Simulation summary

Crystal & Space group & System & Functional & Surface energy [J m-2] \\
\hline
monoclinic Sr2Pd2Sb & C2/c & (101)-oriented surface & r2SCAN & 0.68 \\